{"formula": "In2TlKCl4", "sg": "No. 10", "xc": "r²SCAN", "remark": "doubtful", "average electron effective mass [m0]": 0.39}
{"formula": "Th2N2Se", "sg": "No. 164", "case": "-2% uniaxial strain along [1-100]", "xc": "r²SCAN", "volume [Å3/atom]": 20.2}
{"formula": "tI16-B2CO", "case": "at 5 GPa", "xc": "DD-RSH-CAM", "computed VBM–CBM gap [eV]": 5.06}
{"formula": "SnAu5", "sg": "No. 12", "xc": "r²SCAN", "⟨d⟩ from the Au site to its 12 NNs [angstrom]": 2.964}
{"formula": "LaPd2Ga", "sg": "R-3m", "xc": "LDA", "ΔH_f [eV per atom]": -0.83}
{"formula": "Al4GaAs5", "sg": "No. 119", "xc": "r²SCAN", "remark": "without LO-TO splitting", "highest optical phonon frequency at Γ [1/cm]": 396}
{"formula": "HgAg2GeSe3Te", "sg": "No. 8", "case": "at 3 GPa", "xc": "HSE", "computed VBM–CBM gap [eV]": 0.53}
{"formula": "Ti2Rh4SiGe", "sg": "Cmmm", "xc": "r²SCAN", "remark": "without LO-TO splitting", "highest optical phonon frequency at Γ [1/cm]": 361}
{"formula": "SrCsH2F", "sg": "No. 123", "case": "at 0.5 GPa", "xc": "BEEF-vdW", "volume [Å3/atom]": 23.3}
{"formula": "Ga4Co3Mn", "sg": "No. 123", "case": "+1% uniaxial strain along [001]", "xc": "HSE", "computed VBM–CBM gap [eV]": 0.00}
{"formula": "Sn3Ge4C", "sg": "No. 156", "case": "-1% uniaxial strain along [0001]", "xc": "r²SCAN", "computed VBM–CBM gap [eV]": 0.00}
{"formula": "TaScN2O", "sg": "No. 26", "xc": "MACE-MPA-0 (machine-learned potential)", "wavenumber of the lowest-lying optical phonon at the Brillouin zone centre (negative if imaginary) [1/cm]": 106.6}